Simulation summary

crystal	symmetry	theory	mean distance from B to its 4 nearest neighbours [Å]	mean distance from In to its 4 nearest neighbours [Å]
GaInB₃As₅	Cm, #8	r²SCAN	2.137	2.562